First-principles data

| compound | symmetry | system | theory | V/N [Å³ per atom] |
|---|---|---|---|---|
| Al4As3Sb | Pmm2 | -0.5% biaxial strain in the (001) plane | r2SCAN+rVV10 | 24.1 |
| TiTa2W3 | P4/mmm | - | PBEsol | 16.2 |
| GaB2P3 | P3m1 | - | r2SCAN | 14.3 |
| CdLaZnIn2 | I4mm | - | SevenNet-0 (machine-learned potential) | 24.8 |